DFT results

| compound | space group | case | functional | remark | result |
|---|---|---|---|---|---|
| orthorhombic SiSe2 | - | - | PBEsol+D3 | doubtful: it relaxed to a cell whose proportions differ from the given one's by over 8% | reciprocal of the direction-averaged inverse hole effective mass 1.005 m_e |
| Sc2Se3 | Pnma | ε_biax = -1% in the (100) plane | revTPSS | doubtful: the gap is so narrow that the bands may be inverted | reciprocal of the direction-averaged inverse hole effective mass 0.585 m_e |
| Zn6S5Se | P3m1 | - | PBEsol | - | reciprocal of the direction-averaged inverse hole effective mass 0.403 m_e |
| NaCrTeS4 | P2/m | - | PBEsol | - | reciprocal of the direction-averaged inverse hole effective mass 1.410 m_e; largest single-site spin moment (m_max) 2.854 μ_B |
| β-Mn2V2O7 | C2/m | uniaxial strain ∥ [100]: +1.5% | PBE | doubtful: the gap is so narrow that the bands may be inverted | reciprocal of the direction-averaged inverse hole effective mass 0.822 m_e |
| Sr2MgWO6 | I4/m | - | PBEsol | doubtful | reciprocal of the direction-averaged inverse hole effective mass 1.837 m_e |
| LaLuAl2O6 | R32 | ε_biax = +2% in the (0001) plane | PBE | - | reciprocal of the direction-averaged inverse hole effective mass 0.919 m_e; mean biaxial stress (tension positive) 8.498 GPa |
| Cu2MgSi2O6 | R-3 | - | PBE | doubtful | reciprocal of the direction-averaged inverse hole effective mass 4.004 m_e |
| HgBr | I4/mmm | uniaxial strain ∥ [100]: +1.6% | r2SCAN | - | reciprocal of the direction-averaged inverse hole effective mass 0.719 m_e |
| HfSn2GeO8 | Cmm2 | +1.5% uniaxial strain along [100] | LDA | - | reciprocal of the direction-averaged inverse hole effective mass 1.550 m_e; E_strain 2.538 meV per atom; uniaxial tensile stress (negative in compression) 5.110 GPa |
| ZnGeN2 | R-3m | - | PBE | - | reciprocal of the direction-averaged inverse hole effective mass 0.644 m_e; isotropic shear modulus μ (Hill approximation) 82.73 GPa; VRH Young's modulus 217.0 GPa; C11 400.4 GPa; C12 115.2 GPa |
| LaSc2S4I | P4/mmm | - | LDA | - | reciprocal of the direction-averaged inverse hole effective mass 0.527 m_e; isotropic shear modulus μ (Hill approximation) 14.82 GPa; VRH Young's modulus 41.04 GPa; C11 94.87 GPa; C12 63.11 GPa |